First-principles data

Calculations on n-type carriers in SrCaS2 [R-3m, rhombohedral] with r2SCAN with spin–orbit coupling yield an absolute Seebeck coefficient S(T = 600 K) at doping level N = 1e+18 cm⁻³ of -589 μV K⁻¹, an absolute Seebeck coefficient S(T = 600 K) at doping level N = 1e+19 cm⁻³ of -392 μV K⁻¹, an absolute Seebeck coefficient S(T = 600 K) at doping level N = 1e+20 cm⁻³ of -202 μV K⁻¹ and an absolute Seebeck coefficient S(T = 600 K) at doping level N = 1e+21 cm⁻³ of -63 μV K⁻¹. Calculations on tetragonal tantalum metal [P42/mnm, tetragonal] with DFT (r2SCAN) yield an elastic compliance sum S11 + S12 at 0 K of 3.34 1/TPa, an elastic compliance constant s13 at T = 0 K of -1.63 1/TPa and an elastic compliance constant s33 at T = 0 K of 4.76 1/TPa.